DFT results

1. Ni₃Si (Pm3̄m), decohesion between adjacent (111) planes, AuCu₃-type structure, d = 2.00 Å at the cleavage plane, both halves Ni+Si-terminated: DFT-r2SCAN broken-bond density 57.8 per nm², longitudinal elastic constant normal to the plane 446 GPa
2. CZr (Fm3̄m), decohesion between adjacent (210) planes, both surfaces Zr–C terminated, initial interplanar distance 1.05 Å at the cleavage plane: DFT-r2SCAN broken-bond density 24.2 per nm², longitudinal elastic constant normal to the plane 460 GPa
3. Cd (P6₃/mmc), decohesion between adjacent (101̄0) planes, cleaved between atomic layers spaced 1.71 Å apart: DFT-r2SCAN broken-bond density 34.9 per nm², longitudinal elastic constant normal to the plane 128 GPa
4. Ni2Al3 (P-3m1), cleavage on the (10-10) plane, D513 structure, cut between atomic planes 1.16 Å apart, with Al outermost on one side and Ni and Al on the other: DFT-r2SCAN broken-bond density 51.4 per nm², longitudinal elastic constant normal to the plane 274 GPa